With r2SCAN, we obtain for cubic Ca$_3$Pt$_4$Al$_4$ (I-43m) an unscreened Drude ħω_p of 3.74 eV, an energy of the lowest-lying plasmon of 11.94 eV, a plasmonic figure of merit −ε′/ε″ at 633 nm of 0.56, a solar energy absorption of an opaque layer of 35 %, a visible light transmittance of a 10 nm film of 32 % and a mean imaginary part of the interband dielectric function from 800 to 2500 nm of 42.
Calculations on tetragonal AgMg$_2$GaSe$_4$ (I-42m) with GW (G0W0@r2SCAN) yield a calculated minimum vertical gap between the valence and conduction bands of 2.99 eV, a Z factor at the valence band edge of 0.77, a quasi-particle pole strength at the conduction band bottom of 0.81, a calculated energy gap including spin-orbit interaction of 2.93 eV and a calculated smallest same-k valence-to-conduction gap with SOC of 2.93 eV.
With r2SCAN+rVV10, we obtain for monoclinic C$_8$H$_{13}$ClN$_2$O$_4$Pd (P2$_1$/m) a conduction-band density-of-states effective mass of 17 m₀, a conduction-band effective DOS at 300 K of 1.8e+21 cm⁻³, an energy separation between the two lowest conduction bands of 0.00 eV, an effective hole mass of 22 m₀, a m$_h$* (DOS) of 16 m₀ and a valence-band effective DOS at 300 K of 1.6e+21 cm⁻³.
Calculations on orthorhombic Ba$_2$BiFeSe$_5$ (Pnma) with r2SCAN+rVV10 yield a barium electric field gradient (V$_{zz}$) of -1.93 ×10²¹ V/m², an asymmetry parameter η of the Ba EFG tensor of 0.80, a Ba quadrupolar coupling magnitude of 11.0 MHz, a highest pure quadrupole resonance frequency of barium of 6.07 MHz, a bismuth electric field gradient (V$_{zz}$) of -34.9 ×10²¹ V/m² and an asymmetry parameter η of the Bi EFG tensor of 0.15.
With r2SCAN+rVV10, we obtain for triclinic C$_{10}$H$_8$MnN$_6$O$_4$S$_2$ (P-1) a S quadrupolar coupling magnitude of 33.1 MHz and a highest pure quadrupole resonance frequency of sulfur of 16.5 MHz.
With r2SCAN shifted to the HSE06 gap, we obtain for tetragonal LuAgS$_2$ (I4$_1$/amd) a calculated optical absorption onset relative to E$_g$ of 1.77 eV, an optical absorption edge at 10 μm⁻¹ (direct transitions only) of 3.61 eV, a direct absorption coefficient at 589 nm of 0.00 per μm and an ideal solar cell efficiency η (thickness L = 0.5 μm, direct absorption) of 0.5 %.
Calculations on tetragonal HfPd$_7$As$_2$ (I4/mmm) with r2SCAN yield a ΔH$_f$ of -0.58 eV per atom.
Calculations on hexagonal ZrNiP (P6$_3$/mmc) with r2SCAN yield a density of states at the Fermi level of 0.56 per eV per atom.